Calculated properties

Q: What does transition-state theory with Eckart tunneling on PBE0-D3(BJ)//ωB97X-D3(BJ) give for the gas-phase abstraction Cu(dmap)2 + CH$_{3}$ → Cu(CH$_{3}$N(CH$_{3}$)CHCH(CH$_{3}$)O)(dmap) + CH$_{4}$ (dmap: 1-dimethylamino-2-propoxide) (remark: not checked against measurements)?
A: The decadic logarithm of the reaction rate constant in cm³ per molecule per second at 100 °C in the high-pressure limit is -33.5, the decadic logarithm of the reaction rate constant in cm³ per molecule per second at 200 °C in the high-pressure limit is -29.3, the decadic logarithm of the reaction rate constant in cm³ per molecule per second at 300 °C in the high-pressure limit is -26.5 and the decadic logarithm of the reaction rate constant in cm³ per molecule per second at 400 °C in the high-pressure limit is -24.6.

Q: What does transition-state theory with Eckart tunneling on PBE0-D3(BJ)//ωB97X-D3(BJ) give for gas-phase Si$_{2}$H$_{6}$ activation by Mo(CH$_{2}$CHCHCH$_{2}$)$_{2}$ through oxidative addition to yield Mo(CH$_{2}$CHCHCH$_{2}$)$_{2}$(SiH$_{3}$)$_{2}$ (remark: the same calculation in ωB97M-V missed its lab check on rates; needs a change of spin, so may be far slower; may be far slower at low pressure; a path in another spin may be far faster)?
A: The log₁₀ k$_{∞}$ at 100 °C (triplet PES, k$_{∞}$ in cm³ molec⁻¹ s⁻¹) is -17.7, the log₁₀ k$_{∞}$ at 200 °C (triplet PES, k$_{∞}$ in cm³ molec⁻¹ s⁻¹) is -17.1, the log₁₀ k$_{∞}$ at 300 °C (triplet PES, k$_{∞}$ in cm³ molec⁻¹ s⁻¹) is -16.7 and the log₁₀ k$_{∞}$ at 400 °C (triplet PES, k$_{∞}$ in cm³ molec⁻¹ s⁻¹) is -16.4.

Task: estimate the transition-state theory with Eckart tunneling on CCSD(T)//ωB97X-D3(BJ) result for the gas-phase ligand-exchange reaction GeH$_{4}$ + BCl$_{3}$ → GeH$_{3}$Cl + BHCl$_{2}$ (remark: not checked against measurements; its basis overbinds saddles with such heavy atoms, so the barrier is probably too low).
Answer: decadic logarithm of the reaction rate constant in cm³ per molecule per second at 100 °C in the high-pressure limit -28.9, decadic logarithm of the reaction rate constant in cm³ per molecule per second at 200 °C in the high-pressure limit -25.5, decadic logarithm of the reaction rate constant in cm³ per molecule per second at 300 °C in the high-pressure limit -23.2 and decadic logarithm of the reaction rate constant in cm³ per molecule per second at 400 °C in the high-pressure limit -21.6

Task: estimate the transition-state theory with Eckart tunneling on ωB97M-V//ωB97X-D3(BJ) result for the gas-phase formation of RuOBrF3 and HF from RuOF4 and HBr by protonolysis (remark: this method missed its lab check on rates; part of the path wasn't followed, so the barrier may be higher).
Answer: decadic logarithm of the reaction rate constant in cm³ per molecule per second at 100 °C in the high-pressure limit -19.5, decadic logarithm of the reaction rate constant in cm³ per molecule per second at 200 °C in the high-pressure limit -18.1, decadic logarithm of the reaction rate constant in cm³ per molecule per second at 300 °C in the high-pressure limit -17.2 and decadic logarithm of the reaction rate constant in cm³ per molecule per second at 400 °C in the high-pressure limit -16.5

Q: What does transition-state theory with Eckart tunneling on PBE0-D3(BJ)//ωB97X-D3(BJ) give for WCl$_{2}$F$_{3}$ + HF → WClF$_{4}$ + HCl (gas-phase protonolysis) (remark: the same calculation in ωB97M-V missed its lab check on rates; overstated, as the saddle lies below the reactants; strong spin-orbit coupling is left out)?
A: The decadic logarithm of the reaction rate constant in cm³ per molecule per second at 100 °C in the high-pressure limit is -11.6, the decadic logarithm of the reaction rate constant in cm³ per molecule per second at 200 °C in the high-pressure limit is -12.0, the decadic logarithm of the reaction rate constant in cm³ per molecule per second at 300 °C in the high-pressure limit is -12.3 and the decadic logarithm of the reaction rate constant in cm³ per molecule per second at 400 °C in the high-pressure limit is -12.4.

Task: estimate the transition-state theory with Eckart tunneling on r2SCAN-D4//ωB97X-D3(BJ) (ωB97X-V for some structures) result for the gas-phase abstraction W(CH3)6 + O → W(CH2)(CH3)5 + OH (remark: not checked against measurements).
Answer: decadic logarithm of the reaction rate constant in cm³ per molecule per second at 100 °C in the high-pressure limit -9.2, decadic logarithm of the reaction rate constant in cm³ per molecule per second at 200 °C in the high-pressure limit -9.2, decadic logarithm of the reaction rate constant in cm³ per molecule per second at 300 °C in the high-pressure limit -9.2 and decadic logarithm of the reaction rate constant in cm³ per molecule per second at 400 °C in the high-pressure limit -9.2

Task: estimate the transition-state theory with Eckart tunneling on r2SCAN-D4//ωB97X-D3(BJ) result for the protolytic cleavage of a ligand from PtCl2(CO)2 by (CH3)2NNH2 yielding Pt(CH3N(CH3)NH)Cl(CO)2 and HCl in the gas phase (remark: the same calculation in ωB97M-V missed its lab check on rates).
Answer: decadic logarithm of the reaction rate constant in cm³ per molecule per second at 100 °C in the high-pressure limit -31.5, decadic logarithm of the reaction rate constant in cm³ per molecule per second at 200 °C in the high-pressure limit -28.2, decadic logarithm of the reaction rate constant in cm³ per molecule per second at 300 °C in the high-pressure limit -26.0 and decadic logarithm of the reaction rate constant in cm³ per molecule per second at 400 °C in the high-pressure limit -24.4

Q: What does transition-state theory with Eckart tunneling on PBE0-D3(BJ)//ωB97X-D3(BJ) give for RhF$_{6}$ + CH$_{3}$CH$_{2}$OH → Rh(CH$_{3}$CH$_{2}$O)F$_{5}$ + HF (gas-phase protonolysis) (remark: the same calculation in ωB97M-V missed its lab check on rates; in ωB97M-V at 300 °C it's limited by collisions, so only an upper bound; needs a change of spin, so may be far slower; overstated, as the saddle lies below the reactants)?
A: The decadic logarithm of the limiting high-pressure rate constant k$_{∞}$ in cm³ molecule⁻¹ s⁻¹ at 100 °C on the quartet potential energy surface is -9.5, the decadic logarithm of the limiting high-pressure rate constant k$_{∞}$ in cm³ molecule⁻¹ s⁻¹ at 200 °C on the quartet potential energy surface is -9.7, the decadic logarithm of the limiting high-pressure rate constant k$_{∞}$ in cm³ molecule⁻¹ s⁻¹ at 300 °C on the quartet potential energy surface is -10.0 and the decadic logarithm of the limiting high-pressure rate constant k$_{∞}$ in cm³ molecule⁻¹ s⁻¹ at 400 °C on the quartet potential energy surface is -10.3.

Q: What does transition-state theory with Eckart tunneling on r2SCAN-D4//ωB97X-D3(BJ) give for W(CH$_{3}$)$_{6}$ + HI → W(CH$_{3}$)$_{5}$I + CH$_{4}$ (gas-phase protonolysis) (remark: the same calculation in ωB97M-V missed its lab check on rates)?
A: The decadic logarithm of the reaction rate constant in cm³ per molecule per second at 100 °C in the high-pressure limit is -19.8, the decadic logarithm of the reaction rate constant in cm³ per molecule per second at 200 °C in the high-pressure limit is -18.7, the decadic logarithm of the reaction rate constant in cm³ per molecule per second at 300 °C in the high-pressure limit is -17.9 and the decadic logarithm of the reaction rate constant in cm³ per molecule per second at 400 °C in the high-pressure limit is -17.3.

Q: What does transition-state theory with Eckart tunneling on PW6B95-D3(BJ)//ωB97X-D3(BJ) give for the gas-phase abstraction Co(EtCp)2 + OH → Co(cyclo[C(CH2CH2)CHCHCHCH])(EtCp) + H2O (remark: not checked against measurements)?
A: The decadic logarithm of the reaction rate constant in cm³ per molecule per second at 100 °C in the high-pressure limit is -11.7, the decadic logarithm of the reaction rate constant in cm³ per molecule per second at 200 °C in the high-pressure limit is -12.0, the decadic logarithm of the reaction rate constant in cm³ per molecule per second at 300 °C in the high-pressure limit is -12.1 and the decadic logarithm of the reaction rate constant in cm³ per molecule per second at 400 °C in the high-pressure limit is -12.2.

Task: estimate the transition-state theory with Eckart tunneling on r2SCAN-D4//ωB97X-D3(BJ) result for SiCl$_{2}$(OH)$_{2}$ + H$_{2}$O → SiCl(OH)$_{3}$ + HCl (gas-phase protonolysis) (remark: the same calculation in ωB97M-V missed its lab check on rates; part of the path wasn't followed, so the barrier may be higher).
Answer: decadic logarithm of the reaction rate constant in cm³ per molecule per second at 100 °C in the high-pressure limit -21.3, decadic logarithm of the reaction rate constant in cm³ per molecule per second at 200 °C in the high-pressure limit -19.8, decadic logarithm of the reaction rate constant in cm³ per molecule per second at 300 °C in the high-pressure limit -18.9 and decadic logarithm of the reaction rate constant in cm³ per molecule per second at 400 °C in the high-pressure limit -18.2

Q: What does transition-state theory with Eckart tunneling on PBE0-D3(BJ)//ωB97X-D3(BJ) give for the gas-phase ligand exchange RuF5 + SiH3N(CH3)2 → Ru(N(CH3)2)F4 + SiH3F (remark: not checked against measurements; in ωB97M-V at 300 °C it's limited by collisions, so only an upper bound; needs a change of spin, so may be far slower; overstated, as the saddle lies below the reactants)?
A: The decadic logarithm of the limiting high-pressure rate constant k$_{∞}$ in cm³ molecule⁻¹ s⁻¹ at 100 °C on the quartet potential energy surface is -9.5, the decadic logarithm of the limiting high-pressure rate constant k$_{∞}$ in cm³ molecule⁻¹ s⁻¹ at 200 °C on the quartet potential energy surface is -9.5, the decadic logarithm of the limiting high-pressure rate constant k$_{∞}$ in cm³ molecule⁻¹ s⁻¹ at 300 °C on the quartet potential energy surface is -9.4 and the decadic logarithm of the limiting high-pressure rate constant k$_{∞}$ in cm³ molecule⁻¹ s⁻¹ at 400 °C on the quartet potential energy surface is -9.4.

Q: What does transition-state theory with Eckart tunneling on r2SCAN-D4//ωB97X-D3(BJ) give for the gas-phase abstraction Al(CH3CH(CH3)O)(CH3)2 + NH2 → Al(CH3CH(CH3)O)(CH2)(CH3) + NH3 (remark: overstated, as the saddle lies below the reactants)?
A: The decadic logarithm of the reaction rate constant in cm³ per molecule per second at 100 °C in the high-pressure limit is -9.3, the decadic logarithm of the reaction rate constant in cm³ per molecule per second at 200 °C in the high-pressure limit is -9.6, the decadic logarithm of the reaction rate constant in cm³ per molecule per second at 300 °C in the high-pressure limit is -10.2 and the decadic logarithm of the reaction rate constant in cm³ per molecule per second at 400 °C in the high-pressure limit is -10.6.

Task: estimate the transition-state theory with Eckart tunneling on ωB97M-V//ωB97X-D3(BJ) result for gas-phase H$_{2}$O activation by IrH(PF$_{3}$)$_{3}$ through oxidative addition to yield IrH$_{2}$(OH)(PF$_{3}$)$_{3}$ (remark: this method missed its lab check on rates; may be far slower at low pressure).
Answer: decadic logarithm of the reaction rate constant in cm³ per molecule per second at 100 °C in the high-pressure limit -27.6, decadic logarithm of the reaction rate constant in cm³ per molecule per second at 200 °C in the high-pressure limit -24.8, decadic logarithm of the reaction rate constant in cm³ per molecule per second at 300 °C in the high-pressure limit -22.9 and decadic logarithm of the reaction rate constant in cm³ per molecule per second at 400 °C in the high-pressure limit -21.5

Task: estimate the transition-state theory with Eckart tunneling on CCSD(T)//ωB97X-D3(BJ) result for Hf(OH)$_{3}$I + H$_{2}$O → Hf(OH)$_{4}$ + HI (gas-phase protonolysis) (remark: the same calculation in ωB97M-V missed its lab check on rates; its basis overbinds saddles with such heavy atoms, so the barrier is probably too low).
Answer: decadic logarithm of the reaction rate constant in cm³ per molecule per second at 100 °C in the high-pressure limit -16.8, decadic logarithm of the reaction rate constant in cm³ per molecule per second at 200 °C in the high-pressure limit -16.0, decadic logarithm of the reaction rate constant in cm³ per molecule per second at 300 °C in the high-pressure limit -15.5 and decadic logarithm of the reaction rate constant in cm³ per molecule per second at 400 °C in the high-pressure limit -15.1

Q: What does transition-state theory with Eckart tunneling on PW6B95-D3(BJ)//ωB97X-D3(BJ) give for the gas-phase ligand-exchange reaction Co(CH$_{2}$CHCH$_{2}$)(CO)$_{3}$ + SiH$_{2}$I$_{2}$ → CoI(CO)$_{3}$ + SiH$_{2}$ICH$_{2}$CHCH$_{2}$ (remark: not checked against measurements; needs a change of spin, so may be far slower; another path, which needs no crossing of spins, may set the rate)?
A: The log₁₀ k$_{∞}$ at 100 °C (triplet PES, k$_{∞}$ in cm³ molec⁻¹ s⁻¹) is -27.5, the log₁₀ k$_{∞}$ at 200 °C (triplet PES, k$_{∞}$ in cm³ molec⁻¹ s⁻¹) is -24.6, the log₁₀ k$_{∞}$ at 300 °C (triplet PES, k$_{∞}$ in cm³ molec⁻¹ s⁻¹) is -22.7 and the log₁₀ k$_{∞}$ at 400 °C (triplet PES, k$_{∞}$ in cm³ molec⁻¹ s⁻¹) is -21.4.